Computed values

crystal & space group & method & result \\
\hline
rhombohedral Ba3 F3 Se1 & R$\bar{3}$, #148 & r²SCAN+rVV10 shifted to the HSE06 gap & ordinary refractive index at 589 nm 1.90; real part of the refractive index for E ∥ c at 589 nm 1.56 \\
RbLiBeH4 & P21/m & r²SCAN shifted to the HSE06 gap & index of refraction at 36° to the a-axis for a wavelength of 589 nm 1.69; n(589 nm) at 51° from c 1.70; refractive index n$_{b}$ at 589 nm 1.72 \\
tetragonal Br6 Cr1 Mn1 Tl2 & I4/m, #87 & r²SCAN+U+rVV10 shifted to the HSE06 gap & ordinary refractive index at 589 nm 2.13; real part of the refractive index for E ∥ c at 589 nm 2.09 \\
tetragonal Cs1 Cu1 K2 O2 & I4/mmm, #139 & r²SCAN shifted to the HSE06 gap & ordinary refractive index at 589 nm 1.87; real part of the refractive index for E ∥ c at 589 nm 1.93 \\
monoclinic Cu1 O5 Se2 & P2$_{1}$/c, #14 & r²SCAN shifted to the HSE06 gap & RI (λ = 589 nm, ⊥ ab plane) 1.89; index of refraction for a-polarized light (589 nm) 1.96; refractive index n$_{b}$ at 589 nm 1.98 \\
MnScF5 & C2/c & r²SCAN+U shifted to the HSE06 gap & real part of the refractive index for E ∥ c at 589 nm 1.46; refractive index n$_{b}$ at 589 nm 1.50; refractive index at 589 nm normal to the bc plane 1.51 \\
C14H18F4I2N2S2 & P-1 & r²SCAN+rVV10 shifted to the HSE06 gap & index of refraction at 42° to the a-axis for a wavelength of 589 nm 1.68; refractive index for 589 nm light polarised at an angle of 43° to the b-axis 1.80; n(589 nm) at 48° from c 2.05 \\
monoclinic Cl6 Ga1 U1 & C2/m, #12 & r²SCAN+rVV10 shifted to the HSE06 gap & refractive index n$_{b}$ at 589 nm 2.00; n(589 nm) at 48° from c 2.32; index of refraction at 34° to the a-axis for a wavelength of 589 nm 2.68 \\
trigonal Cs3 F9 Pu1 Rb2 & P$\bar{3}$m1, #164 & r²SCAN shifted to the HSE06 gap & ordinary refractive index at 589 nm 1.43; real part of the refractive index for E ∥ c at 589 nm 1.45 \\
triclinic Cl3 H1 Tl2 & P$\bar{1}$, #2 & r²SCAN+rVV10 shifted to the HSE06 gap & index of refraction at 57° to the a-axis for a wavelength of 589 nm 1.97; refractive index for 589 nm light polarised at an angle of 47° to the b-axis 1.98; refractive index for 589 nm light polarised at an angle of 43° to the b-axis 2.08 \\
tetragonal NaCmNb$_{4}$O$_{12}$ & I4/mmm, #139 & r²SCAN shifted to the HSE06 gap & ordinary refractive index at 589 nm 2.33; real part of the refractive index for E ∥ c at 589 nm 2.34 \\
monoclinic ordered K$_{1.5}$Na$_{0.5}$WO$_{4}$ & C2/c, #15 & r²SCAN shifted to the HSE06 gap & refractive index n for 589 nm light polarised nearly normal to the b–c plane 1.74; refractive index n$_{b}$ at 589 nm 1.75; n(589 nm) at 6° from c 1.77 \\